Task: estimate the r2SCAN+rVV10 result for methylsilane adsorbed on amorphous Al2O3 surface with an OH density of 7.2 nm⁻² (1.11 nm² supercell) (remark: includes a surface proton's move; one patch of a glass that a learned potential made; the slab has a lower form).
Answer: shortest Si–O distance between the molecule and the surface (Si in the molecule, O in the surface) 2.99 Å and q_Bader of the adsorbed molecule 0.00 e